DFT results

compound & system & functional & remark & NQCC C_Q for ¹⁷O [MHz] & asymmetry parameter of the nuclear quadrupole interaction \\
\hline
amorphous Ga-Zn oxide (Ga:Zn = 5:1) & O atom (bonded to 2 Ga and 1 Zn; 2.65 Å from the defect) at an O vacancy holding two H (charge +2; as one H on metal and a hydroxyl; the missing O was bonded to 2 Ga and 1 Zn; nearest metals Ga at 1.8 Å, Ga at 2.1 Å, Zn at 2.5 Å, Ga at 2.9 Å and Ga at 3.1 Å) & r2SCAN meta-GGA & such values missed their lab check; a learned potential made the glass & 4.90 & 0.56 \\